r2SCAN gives HfMnSi in P-62m a net spin moment of 0.88 μ_B/atom.
r2SCAN predicts that LaPrO₂Te in I4mm, #107 has a shortest La–O bond length of 2.37 Å, a shortest Pr–O bond length of 2.38 Å and a shortest Pr–Te bond length of 3.55 Å.
r2SCAN gives La2Pt3CuZn4 in P-4m2 a computed E$_g$ (with SOC) of 0.00 eV.
r2SCAN shifted to the HSE06 gap predicts that AlLaBaO$_4$ in #11 has a direct optical absorption onset E$_{onset}$ at 1 μm⁻¹ of 5.56 eV, a computed onset–gap separation (E$_{onset}$ − E$_{gap}$) of 0.11 eV, a direct optical absorption onset E$_{onset}$ at 10 μm⁻¹ of 6.34 eV, a linear absorption coefficient (direct transitions, 589 nm) of 0.00 per μm and a limiting efficiency of a 0.5-micrometre-thick solar cell based on the direct absorption spectrum of 0.0 %.
r2SCAN+U gives VTiKF$_6$ in #15 a shortest Ti–F bond length of 1.98 Å, a shortest V–F bond length of 2.08 Å and a shortest K–F bond length of 2.65 Å.
r2SCAN gives Pd$_9$MnV$_2$ in #123 a Mn quadrupolar coupling magnitude of 4.87 MHz and a highest pure quadrupole resonance frequency of manganese of 1.46 MHz.
r2SCAN predicts that Al$_5$Mn$_6$Ti in #71 has a D(E$_F$) of 0.47 per eV per atom.
r2SCAN+rVV10 gives NbTlRbBr$_6$ in #15 an electron m* at 27° relative to the a axis of 3.6 mₑ, an electron effective mass along [010] of 5.2 mₑ and an electron effective mass along an axis tilted 5 degrees from [101] of 9.2 mₑ.